With r2SCAN, we obtain for HfW2O8 (space group P213) a mass density of 5.81 g/cm^3, an E_hull (compound itself excluded from the hull) of 40 meV/atom and an energy of cohesion of 6.77 eV/atom.
With r2SCAN, we obtain for B8ClN3Sc8 (space group P3m1) a magnetic moment per atom of 0.00 μ_B/atom.